DFT results

When HfNb3Si3Ge (Pm) (+1% uniaxial strain along [010]) is calculated with PBE, the density of states within about 0.2 eV of the Fermi level is 0.575 states/eV per atom, the energy relative to the unstrained cell is 0.802 meV/atom and the uniaxial stress, positive in tension is 1.489 GPa.

In the lab, TiO2 (P42/mnm) shows an electronic permittivity of 7.33 (rutile, low temperature). When rutile titanium dioxide (P4₂/mnm) is calculated with PBEsol, the mean electronic relative permittivity is 7.960.

When ordered W₀.₅Mo₀.₅O₃ (P4mm) (+0.8% uniaxial strain along [100]) is calculated with HSEsol, the theoretical band gap is 1.13 eV.

When ZrPt₃Si₃Ge (Pm) (-2% biaxial strain in the (001) plane) is calculated with PBEsol, the lattice constant a is 5.544 Å, the lattice constant b is 3.750 Å, the lattice constant c is 6.100 Å, the density is 11.10 g/cm³, the mean distance to the nearest neighbour is 2.465 Å and the shortest distance from Zr to its first shell of neighbours is 2.605 Å.